DFT results

We ran r2SCAN+SOC on MgZnGeO4 [Imma, No. 74] and found that its r2SCAN gap with SOC is 2.78 eV.
When Bi6MgO7(PO4)2 [C2] is calculated with r2SCAN+SOC, the r2SCAN gap with SOC is 3.04 eV.
When Tl2PdI2Cl4 [C2/m, No. 12] is calculated with r2SCAN+SOC, the r2SCAN gap with SOC is 0.53 eV.
When Na2UTeO7 [Ama2] is calculated with r2SCAN+SOC, the r2SCAN gap with SOC is 2.00 eV.
When Pa(SO4)2Br [P-3m1, No. 164] is calculated with r2SCAN+SOC, the r2SCAN gap with SOC is 1.45 eV.
We ran r2SCAN+SOC on CaPdF6 [R-3] and found that its r2SCAN gap with SOC is 2.67 eV.
We ran r2SCAN+SOC on Si [Cm, No. 8] and found that its r2SCAN gap with SOC is 1.39 eV. When Si (Fd-3m) is measured, the band gap is 1.14 eV (undoped).
When C13H18N4O2 [P-1] is calculated with r2SCAN+SOC, the r2SCAN gap with SOC is 3.96 eV.